Computed values

At the r²SCAN + T-matrix and Boltzmann transport level, a lead-for-carbon substitution in 4H-silicon carbide (4H polytype, hexagonal (h) C site, neutral, 1e20 defects/cm³, averaged over directions) (remark: this method missed its lab check) shows a κ_L (300 K, boundary MFP 20 nm) of 24.0 W/(m·K), a κ_L (300 K, boundary MFP 100 nm) of 49.7 W/(m·K) and a κ_L (300 K, boundary MFP 1000 nm) of 76.4 W/(m·K).
At the HSE06 (partly with r²SCAN force constants) + T-matrix and Boltzmann transport level, a selenium-for-arsenic substitution in cubic gallium arsenide (charge +1, no free-carrier scattering) (remark: the same calculation in r2SCAN missed its lab check on dopants that give free carriers; the defect's scattering is probably a little low) shows a lattice thermal conductivity κ_L (300 K, 1e17 defects/cm³) of 46.2 W/(m·K), a lattice thermal conductivity at 300 K for a defect concentration of 1 × 10¹⁸ cm⁻³ of 46.1 W/(m·K), a 300 K lattice thermal conductivity at a defect density of 1E19 cm-3 of 45.6 W/(m·K), a lattice thermal conductivity at 300 K for a defect concentration of 1 × 10²⁰ cm⁻³ of 41.2 W/(m·K) and a lattice thermal conductivity at 300 K for a defect concentration of 1 × 10²¹ cm⁻³ of 25.8 W/(m·K).
According to r²SCAN + T-matrix and Boltzmann transport, the aluminum interstitial in c-boron arsenide (charge +1, no free-carrier scattering, 1e20 defects/cm³) (remark: this method missed its lab check on dopants that give free carriers; rough, as its electronic state depends on the k-points) has a κ_L (300 K, boundary MFP 20 nm) of 15.6 W/(m·K), a κ_L (300 K, boundary MFP 100 nm) of 34.4 W/(m·K) and a κ_L (300 K, boundary MFP 1000 nm) of 63.1 W/(m·K).
At the HSE06 (partly with r²SCAN force constants) + T-matrix and Boltzmann transport level, a vacancy on O's site in β-Ga2O3 in C2/m (threefold (two tetrahedral Ga neighbors) O site, neutral, 1e20 defects/cm³, axes b < c < a) (remark: the same calculation in r2SCAN missed its lab check; a lower structure may have been missed; this charge state may not be the stable one) shows an a-axis phonon thermal conductivity at 300 K of 11.1 W/(m·K), a phonon thermal conductivity in the b direction at 300 K of 18.1 W/(m·K) and a lattice thermal conductivity perpendicular to the ab plane at 300 K of 15.1 W/(m·K).
At the r²SCAN + T-matrix and Boltzmann transport level, an antimony-for-aluminum substitution in sapphire (alumina) (neutral, 1e20 defects/cm³) (remark: this method missed its lab check; may not be converged in the phonon mesh) shows an in-plane (⊥ c) lattice thermal conductivity at 300 K of 26.5 W/(m·K) and a c-axis lattice thermal conductivity κ_L at 300 K of 27.2 W/(m·K).
According to r²SCAN + T-matrix and Boltzmann transport, the fluorine interstitial in ZnInGaO₄ (indium gallium zinc oxide) in R3m (ordered model, charge -1, no free-carrier scattering, 1e20 defects/cm³, averaged over directions) (remark: this method missed its lab check on dopants that give free carriers; the defect's scattering is probably a little low; the real, disordered material conducts heat much less well) has a κ_L (300 K, boundary MFP 20 nm) of 5.02 W/(m·K), a κ_L (300 K, boundary MFP 100 nm) of 8.61 W/(m·K) and a κ_L (300 K, boundary MFP 1000 nm) of 14.5 W/(m·K).
According to HSE06 (partly with r²SCAN force constants) + T-matrix and Boltzmann transport, the sodium interstitial in cubic diamond (carbon) (charge +1, no free-carrier scattering, 1e20 defects/cm³) (remark: the same calculation in r2SCAN missed its lab check on dopants that give free carriers; from a small supercell, whose images affect the defect strongly) has a LTC at 300 K with the defect modelled as massless and altering only the interatomic force constants of 838 W/(m·K).
According to HSE06 (partly with r²SCAN force constants) + T-matrix and Boltzmann transport, the aluminum interstitial in diamond cubic silicon in Fd3̄m (charge +1, no free-carrier scattering) (remark: the same calculation in r2SCAN missed its lab check on dopants that give free carriers; from a small supercell, whose images affect the defect strongly) has a lattice thermal conductivity κ_L (300 K, 1e17 defects/cm³) of 174 W/(m·K), a lattice thermal conductivity at 300 K for a defect concentration of 1 × 10¹⁸ cm⁻³ of 172 W/(m·K), a 300 K lattice thermal conductivity at a defect density of 1E19 cm-3 of 160 W/(m·K), a lattice thermal conductivity at 300 K for a defect concentration of 1 × 10²⁰ cm⁻³ of 112 W/(m·K) and a lattice thermal conductivity at 300 K for a defect concentration of 1 × 10²¹ cm⁻³ of 54.4 W/(m·K).
At the HSE06 (partly with r²SCAN force constants) + T-matrix and Boltzmann transport level, the nickel interstitial in 2H-aluminum nitride (charge +2, 2 unpaired electrons, no free-carrier scattering, 1e20 defects/cm³, averaged over directions) (remark: the same calculation in r2SCAN missed its lab check on dopants that give free carriers; the defect's scattering is probably a little low; leaves out scattering by the defect's spin or reorientation) shows a LTC at 300 K with the defect modelled as massless and altering only the interatomic force constants of 217 W/(m·K).
According to HSE06 (partly with r²SCAN force constants) + T-matrix and Boltzmann transport, the copper interstitial in MgO (magnesium oxide) in Fm3̄m (charge +1, no free-carrier scattering, 1e20 defects/cm³) (remark: the same calculation in r2SCAN missed its lab check on dopants that give free carriers; the defect's scattering is probably a little low; may not be converged in the phonon mesh; rough, as an atom is too loosely held to be harmonic) has a LTC at 300 K with the defect modelled as massless and altering only the interatomic force constants of 34.3 W/(m·K).
According to HSE06 (partly with r²SCAN force constants) + T-matrix and Boltzmann transport, the O vacancy in monoclinic hafnium oxide in P2₁/c (fourfold O site, charge +2, no free-carrier scattering, 1e20 defects/cm³, averaged over directions) (remark: the same calculation in r2SCAN missed its lab check on dopants that give free carriers; the defect's scattering is probably a little low; the host's anharmonic force constants fit less well than usual; a lower structure may have been missed; this charge state may not be the stable one) has a κ_L (300 K, boundary MFP 20 nm) of 4.49 W/(m·K), a κ_L (300 K, boundary MFP 100 nm) of 6.53 W/(m·K) and a κ_L (300 K, boundary MFP 1000 nm) of 8.92 W/(m·K).
At the HSE06 (partly with r²SCAN force constants) + T-matrix and Boltzmann transport level, a cobalt-for-gallium substitution in α-gallium nitride (charge -1, 3 unpaired electrons, no free-carrier scattering, 1e20 defects/cm³, averaged over directions) (remark: the same calculation in r2SCAN missed its lab check on dopants that give free carriers; the defect's scattering is probably a little low; leaves out scattering by the defect's spin or reorientation) shows a κ_lat at 300 K with the defect modeled as a pure force-constant perturbation of 184 W/(m·K).